crystal  case  functional  shortest O-Ru distance [Å]  Bader charge of the O solute [e]  Voronoi volume of the O solute [Å³]
interstitial O at the asymmetric 64° grain boundary (8 -9 1 12)/(3 2 -5 -18) in hcp Ru  site ranked 82 of 159 from the most stable by a learned potential, 0.8 solute atoms per nm²  r2SCAN  1.98  -1.01  10.6